Calculated properties

crystal, symmetry, method, remark, result
perovskite LiNiH3, -, r²SCAN, -, "ω_max(Γ) without LO-TO splitting 1742 1/cm; lowest optic-mode frequency ω_opt,min 220 1/cm; ν(H) for oscillation in unison with its own images 1157 1/cm"
BiCdO2Cl, #11, r2SCAN+D4, -, conduction-band density of states effective mass 0.73 m0; minimum CB to CB+1 separation ΔE_min around the CBM 0.83 eV; minimum directional electron effective mass 0.46 m0; largest principal value of the conduction-band effective mass tensor 1.01 m0; CB to CB+1 separation ΔE at the CBM k-point 0.99 eV; valence-band DOS effective mass 4.08 m0
Zr3Nb2Si5, #63, r²SCAN, -, magnetic moment 0.00 μ_B/atom
quadruple perovskite CaCu3Mn4O12, #204, r2SCAN+U, -, maximum local moment m_max 2.58 Bohr magnetons; saturation magnetisation μ_0M_s 0.56 T; energy by which FM order is favored over the best competing order -66 meV per magnetic atom
La7Al, #123, r²SCAN, -, density 6.12 g/cc; cohesive energy of the solid 3.97 eV atom⁻¹; N(EF) 1.101 per eV per atom
ReSi2N4, R3m, r²SCAN, -, V/N 10.6 Å³/atom
KBrO3 (potassium bromate), #160, r²SCAN, -, ω_max(Γ) without LO-TO splitting 800 1/cm; wavenumber of the most intense Raman band in the 120–400 cm⁻¹ region 165 1/cm; Raman scattering efficiency of the strongest peak in the 120–400 cm⁻¹ range 95.4 10⁻⁹ per cm and steradian; total Raman scattering efficiency in the 120–400 cm⁻¹ range (excluding LO modes) 153.1 10⁻⁹ per cm and steradian; fraction of the full spectrum's integrated Raman intensity due to the strongest line from 120 to 400 cm⁻¹ 11 %
YCuZnSb2, #156, r²SCAN, -, formation enthalpy -0.52 eV atom⁻¹
HgSb2O6, #162, DD-r2SCANH with spin-orbit coupling, -, "bandgap difference (lowest direct − fundamental, DD-r2SCANH) 0.80 eV"
Rb3Lu2(AsO4)3, #5, r²SCAN, without LO-TO splitting, highest phonon wavenumber at q = 0 (without LO–TO splitting) 921 1/cm
LaAu2Al, #225, r²SCAN, -, density 10.55 g/cc; cohesive energy of the solid 4.23 eV atom⁻¹; N(EF) 0.434 per eV per atom
LiMnSe2, #123, r²SCAN, -, formation enthalpy -0.93 eV atom⁻¹